DFT results

r²SCAN predicts that silver fluoride (Ag2F5) (P-1, no. 2) has an energy to give off F2 of 1.60 eV per molecule and a mass that the first step gives off as F2 of 6.1 %.